First-principles data

1. CdBe₄Te₅ (I4̄), (120) surface: r²SCAN+rVV10 surface energy 0.51 J m-2
2. Sr₂Ir₃O₈ (C2/m), (100) surface: DFT (r2SCAN) surface energy 0.86 J m-2
3. LaNi₃Cu₂ (P6/mmm), (303̄1) surface, no spin: DFT (PBEsol) surface energy 1.83 J m-2
4. CsAuTe₂Se (C2/c), (021) surface: r²SCAN+rVV10 (remark: perhaps lowered by a distortion) surface energy 0.25 J m-2
5. CaY₂Ga₆ (P6/mmm), (0001) surface: DFT (r2SCAN) surface energy 1.43 J m-2
6. Fe₂Co₅Ge (Pbam), (110) surface: DFT (r2SCAN) surface energy 2.23 J m-2
7. TiNb₅C₄ (C2/m), (001) surface: DFT (r2SCAN) surface energy 2.76 J m-2
8. LiIn(CO₃)₂ (R3̄), (0001) surface: DFT (r2SCAN) (remark: may be polar) surface energy 1.12 J m-2